First-principles data

vdW-DF2 predicts that the (100) surface of Ta3Mo5 [I4/mmm] (11.2 Å film) has an E_vac − E_F of 4.24 eV.
r2SCAN predicts that the (110) facet of Au3Hf2 [I4/mmm, tetragonal] (7.3 Å film) has an E_vac − E_F of 4.39 eV.
HSE12s predicts that a film, in (0001) orientation, of Al3Cr (about 9 Å thick, with Ga for the outermost Al) (remark: doubtful) has an E_vac − E_F of 4.13 eV.
optB86b-vdW gives the (001) surface of Mn2Pd3Au6 [C2/m] (9.8 Å film) an E_vac − E_F of 5.11 eV.
HISS predicts that the (101) facet of PtMo4Ta5 [P4/mmm, tetragonal] (6.3 Å film) has an E_vac − E_F of 3.64 eV.
PBEsol gives the (010) facet of TaAs2 [C2/m, monoclinic] (6.7 Å film) (remark: doubtful) an E_vac − E_F of 4.66 eV.
HSE06 gives the (101) facet of AlAgLa4 [P4/mmm, tetragonal] (10.9 Å film) an E_vac − E_F of 2.57 eV.
r²SCAN+SOC predicts that the (001) facet of Zn2Au2Ti [Cmcm, orthorhombic] (8.6 Å film) has an E_vac − E_F of 4.48 eV.
WC predicts that the (100) surface of W5Ag [Cmmm] (9.1 Å film) has an E_vac − E_F of 4.77 eV.
r²SCAN+SOC gives the (100) facet of In2CuPd8 [C2/m, monoclinic] (6.7 Å film) an E_vac − E_F of 4.44 eV.
r2SCAN predicts that a (10-10) film of Ca3PtAl3Sn2 (about 12 Å thick (on the ordered crystal's own axes), with Sr for the outermost Ca) has an E_vac − E_F of 2.81 eV.
r2SCAN predicts that the (110) facet of Hf2CN [P4/nmm, tetragonal] (6.8 Å film) has an E_vac − E_F of 2.77 eV.